r2SCAN+rVV10 run on Mg₂ZnO₃ (magnesium zinc oxide) (P3̄m1, trigonal) finished: lattice thermal conductivity in its best direction at 300 K by the Boltzmann equation in r2SCAN = 15.66 W/(m K), rise in the lattice thermal conductivity in r2SCAN with dispersion forces at 300 K with one isotope of each element = 4.1 %
DFT (r2SCAN) run on Ga₄SnSb₂Se (I4̄, tetragonal) finished: bulk modulus = 51 GPa
DFT (r2SCAN) run on V₅C₂ (vanadium carbide) (C2/m, monoclinic) finished: volume = 11.3 Å³/atom
DFT (r2SCAN) run on SrPdTeO₆ (P312, trigonal) finished: shear modulus = 48 GPa, Young's modulus = 126 GPa